Compound  Space group  System  Theory  Remark  Result
TaN  P-6m2  W migration by the vacancy mechanism, on Ta's site, paired with a vacancy of Ta  optB86b-vdW on r²SCAN geometries  the same calculation in r2SCAN missed its lab check  diffusion activation energy at constant vacancy concentration 3.58 eV
cerium dioxide  #225  fluorite-type structure, in tension along [111], other stresses relaxed  r2SCAN  -  true axial stress σt under 1% tensile strain 1.46 GPa; true axial stress σt under 2.5% tensile strain 3.49 GPa; true axial stress σt under 5% tensile strain 6.40 GPa; true axial stress σt under 7.5% tensile strain 8.62 GPa; true axial stress σt under 10% tensile strain 10.2 GPa; true axial stress σt under 12.5% tensile strain 11.1 GPa